DFT results

Calculations on tetragonal NdScSb (0 0 1) in I4/mmm, #139 (outermost layer Nd, subsurface Sb) with r2SCAN+rVV10 yield an E_surf of 0.91 J m⁻².